Calculated properties

CdSiP$_{2}$ chalcopyrite / DFT (r2SCAN) / magnetic moment per atom 0.00 μ_B/atom
TaUO$_{5}$ (No. 15) / r2SCAN+U / bulk modulus B 199 GPa
BeZn$_{2}$S$_{3}$ (No. 36) / r2SCAN+rVV10 / density 3.73 g/cc / formation energy with respect to competing phases 10 meV/atom / cohesive energy 3.80 eV atom⁻¹
Os$_{3}$Hf$_{2}$Si (No. 194) / DFT (r2SCAN) / magnetic moment per atom 0.00 μ_B/atom
RuNiLa (No. 74) / DFT-PBEsol / shear modulus of elasticity 36 GPa / Young's modulus of elasticity 98 GPa
CuSe (P-3m1), no spin / DFT (r2SCAN) / formation energy -0.20 eV atom⁻¹ [measured: CuSe (P63/mmc): formation enthalpy = -39.5 kJ/mol (298 K)]
In$_{10}$CuRh$_{8}$Li(100) surface (No. 83) / r2SCAN+rVV10 / E$_{vac}$ − E$_{F}$ 3.85 eV
ScBiPrNaO$_{6}$ (No. 7) / DFT (r2SCAN) / formation energy -2.51 eV atom⁻¹
ScInSe3 (R3c) / DFT (r2SCAN) / volume per atom 25.1 Å3/atom
GaAgP$_{2}$S$_{6}$ (No. 61) / r2SCAN+rVV10 / density 3.18 g/cc / formation energy with respect to competing phases -8 meV/atom / cohesive energy 3.59 eV atom⁻¹
In$_{3}$TlP$_{4}$ (No. 215) / G0W0@r2SCAN (with r2SCAN's spin-orbit coupling added) / computed minimum direct band gap (G0W0+SOC) 0.74 eV / computed difference between the direct and fundamental band gaps (G0W0+SOC) 0.00 eV
Cu$_{3}$Na$_{2}$RbP$_{2}$ (No. 166) / DFT (r2SCAN) / bulk modulus B 35 GPa